Calculated properties

Formula, Space group, Method, Result
LiGaSe2, "Pna2_1, no. 33", r2SCAN, electron effective mass mn* (density of states) 0.31 m0; 300 K effective density of conduction-band states NC 4.2e+18 cm^-3; energy difference between the first and second conduction bands 0.45 eV; hole effective mass mp* 0.92 m0; effective hole mass for density of states calculations 1.1 m0; effective density of states in the valence band at 300 K 3e+19 cm^-3
GdLuCu2O2S2, "P4mm, no. 99", r2SCAN, electron effective mass mn* (density of states) 0.35 m0; 300 K effective density of conduction-band states NC 5.2e+18 cm^-3; CB1–CB2 separation within the CBM spin channel 0.63 eV; hole effective mass mp* 1.2 m0; effective hole mass for density of states calculations 2.9 m0; effective density of states in the valence band at 300 K 1.2e+20 cm^-3
pyroxene-type BiGaO3, -, r2SCAN, electron effective mass mn* (density of states) 0.36 m0; 300 K effective density of conduction-band states NC 5.5e+18 cm^-3; energy difference between the first and second conduction bands 1.62 eV; hole effective mass mp* 1.6 m0; effective hole mass for density of states calculations 2.5 m0; effective density of states in the valence band at 300 K 9.9e+19 cm^-3
KBaMnO4, Pnma, r2SCAN+U, electron effective mass mn* (density of states) 6.2 m0; 300 K effective density of conduction-band states NC 3.8e+20 cm^-3; CB1–CB2 separation within the CBM spin channel 0.00 eV; energy of the opposite-spin conduction band minimum above the CBM 0.78 eV; hole effective mass mp* 4.1 m0; effective hole mass for density of states calculations 2.6 m0